Computed values

formula & system & method & remark & extra boundary-normal displacement of the grains compared with the clean boundary (positive = expansion) [Å] \\
\hline
interstitial F at the Σ9 (221)[1-10] symmetric tilt grain boundary in fluorite CoSi2 & 0.79 solute atoms per nm² & r2SCAN meta-GGA & the solute changed the boundary's structure & 0.01 \\
H-doped Σ5 (001) twist grain boundary of fcc Cu & interstitial, 3.13 solute atoms per nm² & r2SCAN meta-GGA & - & 0.07 \\